Computed values

PdAg₂LiBr₆ (space group P1) by r2SCAN+rVV10 => hole mass (at 9° from [1−10]) 2.7 m_e, hole mass (at 16° from [11−1]) 4.4 m_e, hole mass (at 15° from [111]) 7.3 m_e
YLuO₃ (space group C2) by r2SCAN => electrons per atom (filled shells, O 2p) 4.9, band centre from the valence band top (filled shells, O 2p) -1.76 eV
Al₈Fe₄Mg (space group I4/mmm) by r2SCAN => electrons per atom (filled shells, Fe 3d) 7.0, band centre from the Fermi level (filled shells, Fe 3d) -2.43 eV, electrons per atom (filled shells, Al 3p) 2.4, band centre from the Fermi level (filled shells, Al 3p) -3.99 eV
SrBi4Si3O13 (space group P63) by r2SCAN shifted to the HSE06 gap+SOC => onset of direct absorption at 1 per μm 4.33 eV, computed onset above band gap 0.10 eV, onset of direct absorption at 10 per μm 4.46 eV, direct absorption at 589 nm 0.00 per μm, efficiency of an ideal solar cell 0.5 μm thick by direct absorption 0.0 %
Co₆MoV (space group P4/mmm) by r2SCAN => electrons per atom (filled shells, V 3d) 3.9, band centre from the Fermi level (filled shells, V 3d) -2.77 eV, electrons per atom (filled shells, Mo 4d) 5.3, band centre from the Fermi level (filled shells, Mo 4d) -3.77 eV, electrons per atom (filled shells, Co 3d) 7.9, band centre from the Fermi level (filled shells, Co 3d) -2.17 eV
Al₄PdIrSr₂ (space group Amm2), 193Ir nuclear gamma resonance (NGR) spectrum by r2SCAN => isomer shift against Ir metal (Ir) 1.07 mm/s
Y₄Si₃S₁₂ (space group R3c) by r2SCAN => mean electron mass 1.60 m_e
Ga₅Zn₂Sr (space group Immm) by r2SCAN => width of hyperbolic range 0.08 eV, mean interband ε2 from 800 to 2500 nm 60
C3H7FeN2O2S (space group P-1) by r2SCAN+rVV10 => elastic constant (C45) -1.7 GPa, elastic constant (C46) -1.1 GPa, elastic constant (C56) -0.8 GPa
GdLaH₂I₄ (space group P6̄m2) by r2SCAN+rVV10 shifted to the HSE06 gap => refractive index at 589 nm (across c) 2.31, refractive index at 589 nm (along c) 2.29
CuNi₈Sc₃ (space group R3m) by r2SCAN => mean Bader basin volume (Sc) 10.4 Å³, mean Bader basin volume (Ni) 13.6 Å³, mean Bader basin volume (Cu) 13.9 Å³
BaSbF₆ (space group C2/m) by r2SCAN => largest spin moment within a sphere 0.17 μB
anti-ThCr2Si2-type BiCe₂O₂ (space group I4/mmm) by r2SCAN => unscreened plasma energy of free electrons 3.36 eV, lowest plasmon 9.96 eV, sunlight absorbed by an opaque piece 63 %, daylight through a 10 nm film 56 %, mean interband ε2 from 800 to 2500 nm 5.1
La₄C₇ (space group P2₁/c) by r2SCAN => nearest neighbours (C–C) 1.32 Å, nearest neighbours (La–C) 2.60 Å
RbCs₂IF₆ (space group P1̄) by r2SCAN => hole mass (at 12° from a) 3.8 m_e, hole mass (at 15° from b) 8.0 m_e
Rh₁₄Sr₅B₁₀ (space group Fmmm) by r2SCAN => electrons per atom (filled shells, Rh 4d) 8.3, band centre from the Fermi level (filled shells, Rh 4d) -3.16 eV, electrons per atom (filled shells, B 2p) 2.4, band centre from the Fermi level (filled shells, B 2p) -4.10 eV